r²SCAN gives C15 Laves phase BaPd2 (Fd-3m) a shear modulus of 26 GPa and a Young's modulus of 71 GPa.